Simulation summary

When a 2-atom Nb cluster on α-cristobalite SiO2(101) with 4.9 single silanols per nm² (lowest form found, unreacted with the surface) is calculated with PBEsol (remark: the same calculation in r2SCAN+rVV10 missed its lab check; rests on an intact structure that is metastable against reacting with the surface; a cluster reacted with the surface in this method), the binding energy per atom against isolated adatoms (positive if bound) is 2.45 eV, the energy to detach one atom as an isolated adatom is 4.90 eV and the energy per atom relative to the bulk metal is 4.21 eV.